orthorhombic Rb₂Pt₃S₄ (space group Fmmm), substitutional Bi on the S site (Bi_S), 1-in-16 replacement by SCAN+rVV10 (remark: doubtful: it includes the strain energy of another functional's geometry) → substitution energy E_sub 2.3 eV